DFT results

When a Mg-for-Al substitution adjacent to a Mg-for-Al substitution in aluminum nitride (AlN) (charge -1, spin 1/2, about Cs symmetry, nucleus: N with 2 Al at 1.86 Å and 2 Mg at 2.07 to 2.14 Å, with the most spin) is calculated with PBEsol on HSE06 geometries, the isotropic hyperfine parameter A_iso of ¹⁴N is 9.99 MHz, the nitrogen-14 anisotropic hyperfine parameter (A∥ − a)/2 is 23.2 MHz, the quadrupolar coupling constant C_Q for nitrogen-14 is 3.98 MHz and the spin density integrated over the atom's Voronoi cell is 0.503 electrons.